First-principles data

hybrid DFT (HSE06) run on beta-Si3N4 (P63/m), interstitial N, charge -2, spin 1/2, about C1 symmetry, nucleus: N with 3 Si at 1.70 to 1.86 Å, 2.07 Å from the atom with the most spin (remark: this charge is never the stable one) finished: a_iso(¹⁴N) = 11.7 MHz, axial part b of the ¹⁴N hyperfine interaction (A∥ = a_iso + 2b) = 19.5 MHz, e²Qq/h (¹⁴N) = 0.48 MHz, η_Q = 0.48, net spin within the atom's Voronoi cell = 0.352 electrons, s-orbital spin population in the atom's PAW sphere = 0.009 electrons